According to PET-OMat-S+D3(BJ) (machine-learned potential), ordered Sc$_{0.5}$In$_{0.5}$N [P4/mmm] (+1.5% uniaxial strain along [001]) has a lowest q = 0 optical phonon frequency ν$_{opt}$ (minus sign if imaginary) of 155.9 cm-1.
At the DFT (PBEsol) level, RbNbNCl [P$\bar{6}$m2] shows a crystal density of 5.486 g/cc, a mean nearest-neighbor separation of 2.476 Å, a lattice parameter a of 3.159 Å, a lattice constant c of 15.96 Å and an average nearest-neighbor distance at the 3-coordinate Rb site of 2.735 Å.
According to HSE06@PBE, a free-standing 2D crystal of BiSbSe$_{2}$Te (+2% biaxial strain in its plane) has an E$_{vac}$ − E$_{VBM}$ of 6.09 eV.
At the GW (G₀W₀@PBE) level, half-Heusler TiPtSn (+3% biaxial strain in the (001) plane) shows a calculated E$_{g}$ of 0.83 eV.